fluorinated (-111) surface of monoclinic HfO2 with 18.3 F atoms per nm², surface Hf atom (bonded to 4 F and 4 O; 2.2 Å below the adsorbate-free surface's top heavy atom) beside intact adsorbed ZnEt2, θ = 0.76 nm⁻² by PBEsol ΔSCF on r2SCAN+rVV10 geometries (remark: its lab check passed, but had no case like this; the surface is metastable, as it has a lower form; a bond of the surface opens; less sure, as electrons probably drifted into a level that the hole pulls down; less sure for a transition metal in a compound) => Hf 4f7/2 binding energy shift relative to the substrate peak 0.92 eV